Simulation summary

Cd2Mn3Te5 in R3m, (11-20) surface, 4.5 Å film | DFT (PBE) (remark: not the ground state) | ionization energy: 4.59 eV
ordered Sb2Se1.5Te0.75S0.75, two-dimensional structure | PBEsol+D3(BJ) (remark: doubtful) | ionization energy: 4.86 eV
(110)-oriented ordered Sn0.5Si0.5O2 surface in #20, 5.3-Å-thick slab | DFT (PBE) | ionization energy: 8.23 eV
In3PAsSb in Imm2, (010) surface, 4.4 Å film | DFT (r2SCAN) | ionization energy: 4.97 eV
silver monochloride (AgCl), thin film exposing the (001) face, around 11 Å in thickness | DFT (r2SCAN) | ionization energy: 5.80 eV
(0001)-oriented alpha-gallium sesquioxide surface in #167, 4.5-Å-thick slab | HSE06@PBE | ionization energy: 7.42 eV
diamond (carbon), (111) face, H-terminated 22.6 Å slab | DFT (PBE) | ionization energy: 3.40 eV
(010)-oriented ordered Ga0.5Al0.5P0.75As0.25 surface in #8, 3.9-Å-thick slab | RPBE | ionization energy: 5.74 eV
(100)-oriented R-diniobium pentoxide surface, 12.9-Å-thick slab | DFT (PBE) | ionization energy: 5.85 eV [lab value: Nb2O5 (phase not stated): ionisation energy 7.79 eV]
(110)-oriented ScB2N3 surface in #12, 7.6-Å-thick slab | DFT-LDA | ionization energy: 5.07 eV
(100)-oriented ordered Sc0.6Al0.4N surface in #12, 13.3-Å-thick slab | DFT (PBEsol) | ionization energy: 4.90 eV
BiSbO2Br2, two-dimensional structure | DFT (PBEsol) | ionization energy: 6.67 eV
Sc3AlN4 in I4/mmm, (100) surface, 8.8 Å film | DFT (r2SCAN) | ionization energy: 3.71 eV
(11-20)-oriented ordered Sc0.5Al0.5N surface in #156, 8.3-Å-thick slab | DFT (PBE) | ionization energy: 4.09 eV
(100)-oriented t-zirconium(IV) oxide surface, 7.2-Å-thick slab | DFT (PBEsol) | ionization energy: 5.91 eV
(110)-oriented alpha-zinc(II) chloride surface, 9.7-Å-thick slab | DFT (PBEsol) | ionization energy: 7.64 eV
GaPO4 in C2221, (110) surface, 14.5 Å film | DFT (PBE) | ionization energy: 8.26 eV
(0001)-oriented β-trisilicon tetranitride surface, 4.4-Å-thick slab | DFT (r2SCAN) | ionization energy: 6.03 eV
(001)-oriented epsilon-iron monosilicide surface in #198, 4.5-Å-thick slab | DFT (PBE) (remark: doubtful) | ionization energy: 4.72 eV
muriate of potash (KCl), (110) face, 6.6-Å-thick slab | DFT-LDA | ionization energy: 5.59 eV [lab value: KCl (Fm-3m): ionisation energy 8.72 eV (photoelectric threshold)]
BiSb3S3Te3 in #8, two-dimensional structure, 1-layer | HSE06@PBE (remark: doubtful) | ionization energy: 5.05 eV
ordered InSb3Se3Te2.5S0.5, two-dimensional structure | LAK | ionization energy: 5.34 eV
MoSSe in P63mc, sheet, 1 layer | optB88-vdW (remark: doubtful) | ionization energy: 5.52 eV
(11-20)-oriented PtSeTe surface in #156, 3.9-Å-thick slab | DFT (PBEsol) | ionization energy: 4.22 eV
(110)-oriented ordered Sc0.5In0.5N surface in #123, 9.1-Å-thick slab | r²SCAN+rVV10 | ionization energy: 3.91 eV
β-GaSe in P63/mmc, sheet, 3 layers | optB86b-vdW | ionization energy: 5.47 eV [lab value: GaSe (phase not stated): ionisation energy 5.4 eV]
In2SeS in Pmn21, (100) surface, 8.2 Å film | SCAN | ionization energy: 5.98 eV
vacancy-ordered double perovskite cesium hexachlorotellurate(IV), (111) face, 6.2-Å-thick slab | DFT (PBE) | ionization energy: 6.13 eV
(010)-oriented ordered GaAs0.5P0.5 surface in #8, 11.7-Å-thick slab | DFT (PBEsol) | ionization energy: 5.19 eV
(11-20)-oriented Ag2Cu3Cl4Br surface in #160, 3.9-Å-thick slab | DFT-LDA | ionization energy: 5.27 eV
(11-20)-oriented ordered In0.5Al0.5As0.5Sb0.5 surface in #160, 4.3-Å-thick slab | DFT (PBE) | ionization energy: 5.11 eV
ordered HfSe0.75S1.25 in #8, two-dimensional structure, 1-layer | PBE+D3(BJ) | ionization energy: 5.90 eV